Al on B's site next to N on B's site in h-BN (P63/mmc) (at the measured lattice, charge +1, spin 1/2, about C1 symmetry, nucleus: N with 3 N at 1.34 to 1.40 Å, part of the defect and with the most spin) was studied in PBEsol on HSE06 geometries, where its ¹⁴N isotropic hyperfine coupling constant equals 24.5 MHz, its dipolar hyperfine coupling T of ¹⁴N (A∥ = A_iso + 2T) equals 26.5 MHz, its ¹⁴N NQCC equals -5.81 MHz and its spin density integrated over the atom's Voronoi cell equals 0.387 electrons. Cr on Al's site in wurtzite AlN (P63mc) (charge -1, spin 2, about C3v symmetry, nucleus: N with 3 Al at 1.83 to 1.85 Å and 1 Cr at 2.07 Å, 2.07 Å from the atom with the most spin, mean of 3 alike) was studied in DD-PBE0 on HSE06 geometries, where its ¹⁴N isotropic hyperfine coupling constant equals -0.47 MHz, its dipolar hyperfine coupling T of ¹⁴N (A∥ = A_iso + 2T) equals -0.37 MHz, its ¹⁴N NQCC equals 0.42 MHz and its spin density integrated over the atom's Voronoi cell equals 0.055 electrons. A complex of an arsenic dopant on a nitrogen site and a manganese dopant on a gallium site in gallium nitride (charge +2, spin 1, about C3v symmetry, nucleus: N with 1 Mn at 1.81 Å and 3 Ga at 2.01 to 2.03 Å, 1.81 Å from the atom with the most spin, mean of 3 alike) was studied in PBEsol on HSE06 geometries, where its ¹⁴N isotropic hyperfine coupling constant equals -1.85 MHz, its dipolar hyperfine coupling T of ¹⁴N (A∥ = A_iso + 2T) equals -1.15 MHz, its ¹⁴N NQCC equals 0.26 MHz and its spin density integrated over the atom's Voronoi cell equals 0.004 electrons. Pd on Si's site in beta-Si3N4 (P63/m) (charge -3, spin 1/2, about C1 symmetry, nucleus: N with 3 Si at 1.72 to 1.77 Å, 3.14 Å from the atom with the most spin) was studied in PBEsol on HSE06 geometries, where its ¹⁴N isotropic hyperfine coupling constant equals 5.23 MHz, its dipolar hyperfine coupling T of ¹⁴N (A∥ = A_iso + 2T) equals 1.11 MHz, its ¹⁴N NQCC equals -2.06 MHz and its spin density integrated over the atom's Voronoi cell equals 0.028 electrons.